## rhombohedral ordered Mg0.5Cd0.5S [R3m], uniaxial [0001] strain of +1%
PBEsol results
remark: without LO-TO splitting
highest optical phonon frequency at Γ: 331 cm^-1